DFT results

crystal; space group; functional; result
HfTa2Ga2; P4/mbm; r2SCAN; "per-atom electron population of the occupied Hf(5d) states 3.0; band center ε_5d − EF of occupied Hf states -1.71 eV; per-atom electron population of the occupied Ta(5d) states 4.1; band center ε_5d − EF of occupied Ta states -1.84 eV; per-atom electron population of the occupied Ga(4s) states 1.0; band center ε_4s − EF of occupied Ga states -7.22 eV"
CoO2H (cobalt oxide hydroxide); R-3m; r2SCAN+U; "per-atom electron population of the occupied Co(3d) states 7.2; VBM-referenced center of mass of the occupied Co 3d partial DOS -2.08 eV; per-atom electron population of the occupied O(2p) states 5.0; VBM-referenced center of mass of the occupied O 2p partial DOS -3.82 eV; per-atom electron population of the occupied H(1s) states 0.3; VBM-referenced center of mass of the occupied H 1s partial DOS -7.19 eV"
Ca2GaNbO6; P21/c; r2SCAN; "per-atom electron population of the occupied Ga(4s) states 0.5; VBM-referenced center of mass of the occupied Ga 4s partial DOS -5.70 eV; per-atom electron population of the occupied Ga(4p) states 0.7; VBM-referenced center of mass of the occupied Ga 4p partial DOS -3.53 eV; per-atom electron population of the occupied Nb(4d) states 2.6; VBM-referenced center of mass of the occupied Nb 4d partial DOS -3.27 eV"
LaPuCd2Sb2O2; P4mm; r2SCAN; "per-atom electron population of the occupied Pu(5f) states 5.2; VBM-referenced center of mass of the occupied Pu 5f partial DOS -1.20 eV; per-atom electron population of the occupied Cd(4d) states 10; VBM-referenced center of mass of the occupied Cd 4d partial DOS -9.51 eV; per-atom electron population of the occupied Sb(5s) states 1.7; VBM-referenced center of mass of the occupied Sb 5s partial DOS -9.39 eV"
La2MnFe2; C2/m; r2SCAN; "per-atom electron population of the occupied La(5d) states 2.6; band center ε_5d − EF of occupied La states -1.66 eV; per-atom electron population of the occupied La(4f) states 0.2; band center ε_4f − EF of occupied La states -1.18 eV; per-atom electron population of the occupied Mn(3d) states 5.6; band center ε_3d − EF of occupied Mn states -2.60 eV"
Zr4C2SbP; P-6m2; r2SCAN; "per-atom electron population of the occupied Zr(4d) states 2.9; per-atom electron population of the occupied C(2p) states 3.3; band center ε_2p − EF of occupied C states -3.17 eV; per-atom electron population of the occupied Sb(5s) states 1.6; band center ε_5s − EF of occupied Sb states -10.01 eV; per-atom electron population of the occupied Sb(5p) states 3.5"
CsRhTe2; R-3m; r2SCAN+rVV10; "per-atom electron population of the occupied Cs(5p) states 5.9; VBM-referenced center of mass of the occupied Cs 5p partial DOS -9.77 eV; per-atom electron population of the occupied Rh(4d) states 8.3; VBM-referenced center of mass of the occupied Rh 4d partial DOS -2.32 eV; per-atom electron population of the occupied Te(5s) states 1.8; VBM-referenced center of mass of the occupied Te 5s partial DOS -11.24 eV"
Ti2NiRh2; Cmc21; r2SCAN; "per-atom electron population of the occupied Ti(3d) states 2.8; band center ε_3d − EF of occupied Ti states -2.65 eV; per-atom electron population of the occupied Ni(3d) states 8.8; band center ε_3d − EF of occupied Ni states -2.17 eV; per-atom electron population of the occupied Rh(4d) states 8.3; band center ε_4d − EF of occupied Rh states -3.35 eV"
Ni2RhSn; C2/m; r2SCAN; "per-atom electron population of the occupied Ni(3d) states 8.9; band center ε_3d − EF of occupied Ni states -1.83 eV; per-atom electron population of the occupied Rh(4d) states 8.5; band center ε_4d − EF of occupied Rh states -2.74 eV; per-atom electron population of the occupied Sn(5s) states 1.4; band center ε_5s − EF of occupied Sn states -8.72 eV"
TcIr; P-6m2; r2SCAN; "per-atom electron population of the occupied Tc(4d) states 6.0; band center ε_4d − EF of occupied Tc states -3.13 eV; per-atom electron population of the occupied Ir(5d) states 7.8; band center ε_5d − EF of occupied Ir states -4.10 eV"
V6W5Mn; Immm; r2SCAN; "per-atom electron population of the occupied V(3d) states 3.9; band center ε_3d − EF of occupied V states -1.70 eV; per-atom electron population of the occupied W(5d) states 5.1; band center ε_5d − EF of occupied W states -2.26 eV; per-atom electron population of the occupied Mn(3d) states 5.7; band center ε_3d − EF of occupied Mn states -2.28 eV"
Gd2Mo4O15; P-1; r2SCAN; "per-atom electron population of the occupied Gd(5d) states 1.1; VBM-referenced center of mass of the occupied Gd 5d partial DOS -2.95 eV; per-atom electron population of the occupied Gd(4f) states 7.0; VBM-referenced center of mass of the occupied Gd 4f partial DOS -2.26 eV; per-atom electron population of the occupied Mo(4d) states 3.4; VBM-referenced center of mass of the occupied Mo 4d partial DOS -3.81 eV"
Na5Co3F12; P-62m; r2SCAN+U; "per-atom electron population of the occupied Co(3d) states 7.0; band center ε_3d − EF of occupied Co states -3.59 eV; per-atom electron population of the occupied F(2p) states 5.7; band center ε_2p − EF of occupied F states -3.82 eV"
Ca2Rh3PdAs4; P-4m2; r2SCAN; "per-atom electron population of the occupied Rh(4d) states 8.4; band center ε_4d − EF of occupied Rh states -2.89 eV; per-atom electron population of the occupied Pd(4d) states 9.3; band center ε_4d − EF of occupied Pd states -3.58 eV; per-atom electron population of the occupied As(4s) states 1.6; band center ε_4s − EF of occupied As states -11.89 eV"
HfNiPd; I4mm; r2SCAN; "per-atom electron population of the occupied Hf(5d) states 3.0; band center ε_5d − EF of occupied Hf states -2.54 eV; per-atom electron population of the occupied Ni(3d) states 8.9; band center ε_3d − EF of occupied Ni states -1.46 eV; per-atom electron population of the occupied Pd(4d) states 9.2; band center ε_4d − EF of occupied Pd states -3.42 eV"
LaPtZnGe2; P4/nmm; r2SCAN; "per-atom electron population of the occupied La(5d) states 2.2; band center ε_5d − EF of occupied La states -2.91 eV; per-atom electron population of the occupied La(4f) states 0.2; band center ε_4f − EF of occupied La states -1.83 eV; per-atom electron population of the occupied Pt(5d) states 8.9; band center ε_5d − EF of occupied Pt states -4.19 eV"